Calculations on TcRb2Br6 (space group Fm-3m) with r2SCAN+rVV10 yield a nearest neighbours (Tc–Br) of 2.52 Å and a nearest neighbours (Rb–Br) of 3.68 Å. With r²SCAN, we obtain for NbScEu2O7 (space group Imma) an electrons per atom (filled shells, Eu 5d) of 1.1, a band centre from the valence band top (filled shells, Eu 5d) of -3.23 eV, an electrons per atom (filled shells, Eu 4f) of 6.2, a band centre from the valence band top (filled shells, Eu 4f) of -1.17 eV, an electrons per atom (filled shells, Sc 3d) of 1.2 and a band centre from the valence band top (filled shells, Sc 3d) of -2.83 eV.